{"formula": "Fe3Ni4Pt4", "sg": "Immm", "xc": "r2SCAN", "nearest neighbours (Ni–Ni) [Å]": 2.52, "nearest neighbours (Fe–Ni) [Å]": 2.53, "nearest neighbours (Ni–Pt) [Å]": 2.56, "nearest neighbours (Fe–Pt) [Å]": 2.60}
{"formula": "ordered Rb0.5K0.5C", "sg": "#62", "xc": "r2SCAN", "nearest neighbours (C–C) [Å]": 1.26, "nearest neighbours (K–C) [Å]": 2.95, "nearest neighbours (Rb–C) [Å]": 3.20}
{"formula": "LiTaTeO6", "sg": "R3", "xc": "r2SCAN", "nearest neighbours (Te–O) [Å]": 1.90, "nearest neighbours (Ta–O) [Å]": 1.93, "nearest neighbours (Li–O) [Å]": 1.99}
{"formula": "Nb2MnSi3", "sg": "#194", "xc": "r2SCAN", "nearest neighbours (Mn–Si) [Å]": 2.38, "nearest neighbours (Nb–Nb) [Å]": 2.75}